Calculated properties

an isolated pair of neutral Cr and Mo atoms, lowest electronic state found, the interaction energy over the bare nuclei's repulsion
functional: scalar-relativistic r2SCAN
remark: not checked against measurements
screening function (0.25 Å apart): 0.178
screening function (0.3 Å apart): 0.141
screening function (0.35 Å apart): 0.110
screening function (0.4 Å apart): 0.0871
screening function (0.45 Å apart): 0.0704
screening function (0.5 Å apart): 0.0573

interstitial H atom in the vicinity of the a-Al2O3/a-InGaZn4O7 interface, site in a-Al2O3 at 4.5 Å from interface no. 1, bound to 1 O in the +1 state and to 2 Al in the -1 state
functional: HSE06
remark: one site in one model; one charge is only metastable; this method missed its lab check; includes rebonding
mass-weighted displacement ΔQ between the charge states (+1/0): 9.2 amu^½ Å

pristine Ru(0001), reaction [C5H14NSi]* + Hf(MeCp)2Me(OMe) → Me* + [C5H14NSi]Hf(MeCp)2(OMe)* (Hf(MeCp)2Me(OMe) = methoxo(methyl)bis(methylcyclopentadienyl)hafnium) at a full inhibitor layer of (dimethylamino)trimethylsilane (bound by SiMe3(NMe2) → SiC5H14N* + ½ H2; 1.9 per nm²), 1.57 nm² supercell, gas pressure 10 Pa
functional: transition-state theory on rev-vdW-DF2//r2SCAN+rVV10
remark: not checked against measurements; from a constrained structure, not a true saddle; with estimated vibrations
log10 of the rate constant of the reaction from the adsorbed state in s⁻¹ (250 °C): -12.7

amorphous SiO2 with a surface OH density of 4.1 nm⁻², C atom (in a molecule with no bond to the surface; bonded to H and 2 N; C-N 1.32 to 1.36 Å) of intact adsorbed 1,2,4-triazole, adsorbed at a surface density of 0.69 × 10¹⁴ per cm²
functional: r2SCAN ΔSCF on r2SCAN+rVV10 geometries
remark: its lab check passed, but had no case like this; one small patch, and a learned potential made the glass; the surface is metastable, as it has a lower form
core-level C 1s binding energy (from the vacuum level of the adsorbate-free surface, calibrated to one measured line): 292.35 eV

low-density non-crystalline InGaZnO4 (mass density 5.53 g/cm³), O atom (neighbours Ga at 1.92 Å (which has 4 O), Zn at 1.97 Å (4 O), Zn at 2.01 Å (4 O), In at 2.26 Å (6 O); 2.45 Å from the defect) at an O vacancy holding one H (charge -1; as H on metal; the missing O was bonded to 1 In and 2 Zn; nearest metals Zn at 1.2 Å, In at 1.9 Å, Zn at 2.1 Å, Ga at 3.1 Å and Zn at 3.7 Å)
functional: LAK on r2SCAN geometries
remark: such values missed their lab check; a learned potential made the glass; metals trap two of the electrons, and in HSE06 such forms are almost never as stable as charge +1; includes a lasting rearrangement of the glass
quadrupole coupling C_Q of ¹⁷O: 2.48 MHz
field-gradient asymmetry η: 0.30

gaseous GaMe2(GeH3), name: (germyl)dimethylgallium
functional: ωB97M-V without VV10//ωB97X-D3(BJ)
dipole moment: 1.38 D

aqueous cleavage of the Si-O bond of Si(CH3)3-OSi(OH)3 (a cluster model of a silylated oxide or low-k film) by HF with HCl, 1 M pre-complexed etchant, +3 explicit H2O, direct reaction, no adduct formed
functional: ωB97M-V/C-PCM//B3LYP-D4
remark: this method missed its lab check
Gibbs energy barrier at 25 °C (largest rise from the reactants or any minimum reached first): 91.1 kJ/mol
log10 of the Eyring rate per bond in s⁻¹ (25 °C, 1 mol/L of preassociated etchant): -3.2

gas-phase dissociative electron attachment e⁻ + NHEt → NEt + H⁻, parent molecule: ethylaminyl radical
functional: ωB97M-V//ωB97X-D3(BJ)
remark: not checked against measurements
thermochemical threshold energy at 0 K: 2.87 eV

CHCHCHCHC* + O* → CHCHCCHC* + OH* on Co(0001)
functional: rev-vdW-DF2
remark: not checked against measurements
reaction energy (each species adsorbed separately): 0.38 eV

aqueous cleavage of the Si-O bond of Si(CH=CH2)(OH)2-OSiH3 (a cluster model of a low-k film or a silane's monolayer) by H3PO4, 3 additional explicit water molecules, 1 M etchant, associative mechanism
functional: ωB97M-V/C-PCM//B3LYP-D4
remark: this method missed its lab check; the change with temperature is unreliable
log10 of the Eyring rate per bond in s⁻¹ (80 °C, 1 mol/L of etchant): -1.4
log10 of the Eyring rate per bond in s⁻¹ (160 °C, 1 mol/L of etchant): -0.9

amorphous gallium-zinc oxide (1:5 Ga:Zn), Ga atom (bonded to 4 O; 3.72 Å from the defect) at an O vacancy holding one H (charge +1; as H on metal; the missing O was bonded to 2 Ga and 1 Zn; nearest metals Ga at 1.7 Å, Zn at 1.8 Å, Ga at 3.0 Å, Zn at 3.5 Å and Zn at 3.5 Å)
functional: r2SCAN
remark: not checked against measurements; a learned potential made the glass; includes a lasting rearrangement of the glass; without the cell's charged background, about 0.2 eV higher per unit of positive charge; with the core hole its sign may differ
initial-state Ga 1s binding-energy shift (relative to its element's mean in the defect-free film): 0.10 eV
initial-state Ga 1s binding-energy shift (relative to the same atom without the defect): -0.22 eV

zinc-blende aluminum phosphide [F-43m], interstitial silicon atom (Si(i))
functional: DD-RSH-CAM
remark: a lower state may be missing; a charge may not be stable; this method missed its lab check
transition level above valence band (+2/+1): 1.53 eV
transition level below conduction band (+2/+1): 0.96 eV
transition level above valence band (+1/0): 1.64 eV
transition level below conduction band (+1/0): 0.85 eV

bond-breaking step that turns adsorbed CH3CH(CH3)NC(CH3)NC(CH2)CH3 into adsorbed CH3CH(CH3)NC(CH3)NC(CH)CH3 plus hydrogen adatom on Co/Si-terminated CoSi(100)
functional: r2SCAN+rVV10//rev-vdW-DF2
remark: the same calculation in rev-vdW-DF2 missed its lab check; the slab's lower magnetic state isn't used
activation barrier from the adsorbed reactant: 1.36 eV

LaOs4Sb12 [Im-3], r2SCAN structure
functional: r2SCAN
mean Fermi velocity: 2.64 ×10⁵ m/s

1,3-cyclohexadiene adsorbed on W(110), chd: 1,3-cyclohexadiene
functional: rev-vdW-DF2
shortest bond from adsorbate C to surface W: 2.14 Å
shortest bond from adsorbate H to surface W: 1.95 Å
longest C-C bond length within the adsorbate: 1.54 Å
C-H bond length within the adsorbate: 1.17 Å

GaN [P63mc], ordered alloy with Al on 1 of 6 Ga sites, wurtzite structure, neutral Ga5AlN6 cell of symmetry P31m, in tension along [0001], other stresses relaxed
functional: r2SCAN
distance between the Ga-N neighbours that the load stretches most (at 12.5% tensile strain): 2.188 Å
distance between the Ga-N neighbours that the load stretches most (at 13.6% tensile strain): 2.233 Å
distance between the Ga-N neighbours that the load stretches most (at 15% tensile strain): 2.301 Å
distance between the Ga-N neighbours that the load stretches most (at 17.5% tensile strain): 2.605 Å

hydroxylated α-Al2O3(0001) surface with 15.3 bridging OH groups per nm², N atom (in C6H6N; bonded to H and C, and to 2 Al of the surface; donating 2 H bonds to O) of the adsorbed product of the step OH* + aniline → NHPh* + H2O, adsorbed at a surface density of 0.73 × 10¹⁴ per cm²
functional: PBEsol ΔSCF on r2SCAN+rVV10 geometries
remark: not checked against measurements; the product may have lower forms
core-level N 1s binding-energy shift (relative to N bonded to 2 H and C in gaseous aniline): -3.67 eV

amorphous InGaZnO_x (In/Ga/Zn molar ratio 3/1/1), O atom (bonded to 3 In; 3.33 Å from the defect) at interstitial H (charge -1; as H on metal; nearest metals Zn at 1.7 Å, In at 1.9 Å, In at 3.0 Å, In at 3.3 Å and Ga at 3.4 Å)
functional: r2SCAN
remark: not checked against measurements; a learned potential made the glass; usually not the lowest form at this charge; without the cell's charged background, about 0.2 eV higher per unit of positive charge; with the core hole its sign may differ
initial-state O 1s binding-energy shift (relative to its element's mean in the defect-free film): -0.71 eV
initial-state O 1s binding-energy shift (relative to the same atom without the defect): -0.33 eV

substrate-free HfO2 film 6 cation layers thick, cut parallel to the (100) plane of the antipolar Pbca crystal, lattice allowed to relax in the film plane, areas evaluated as cut, nothing adsorbed, axes of the 10.0 × 5.2 × 5.0 Å cell
functional: PBEsol on r2SCAN+rVV10 geometries
remark: not checked against measurements
surface energy (mean of both faces): 1.93 J/m²
energy relative to the bulk monoclinic (P21/c) phase: 571.2 meV per cation
energy of the crystal that it was cut from relative to the bulk monoclinic (P21/c) phase: 42.3 meV per cation
magnitude of the difference between its faces' vacuum levels: 0.00 eV

Al(CH2CHCH2)(C2H5)2 adsorbed on Al/Ir-terminated IrAl(110)
functional: detailed balance with unit sticking on optB88-vdW//rev-vdW-DF2
remark: the same calculation in rev-vdW-DF2 missed its lab check on binding energies
log10 of the desorption rate constant in s⁻¹ (200 °C): -8.6
log10 of the desorption rate constant in s⁻¹ (300 °C): -3.6
log10 of the desorption rate constant in s⁻¹ (400 °C): 0.0

the gas-phase dissociation RhCp(CO)(PH3)⁺ → Rh(CO)(PH3)⁺ + Cp
functional: ωB97M-V//ωB97X-D3(BJ)
remark: not checked against measurements; a ground state's spin is unsure
dissociation energy at 0 K: 3.82 eV

amorphous Si3N4 film surface with NH2 and NH site densities of 4.3 and 4.3 nm⁻², respectively, bis(acetylacetonato)dioxomolybdenum adsorbed, simulation cell cross-section 2.33 nm²
functional: r2SCAN+rVV10
remark: one patch of a glass that a learned potential made; the slab has a lower form
shortest distance from the molecule's O to the surface's H: 2.16 Å
net Bader charge of the adsorbed molecule: -0.04 e

hexagonal niobium disilicide [P6222], substitutional copper impurity at the niobium site (CuNb)
functional: PBEsol
remark: not checked against measurements
formation energy relative to that of Cu's most stable site (extreme Nb-rich limit, where a native defect costs no energy): 4.22 eV
formation energy relative to that of Cu's most stable site (extreme Si-rich limit, where a native defect costs no energy): 0.00 eV
formation energy relative to that of Cu's most stable site (chemical potentials midway between their two extremes): 0.95 eV

gas-phase dissociation TaF5(NMe3) → TaF4(NMe3) + F
functional: r2SCAN-D4//ωB97X-D3(BJ)
remark: not checked against measurements
bond dissociation energy at 0 K: 6.35 eV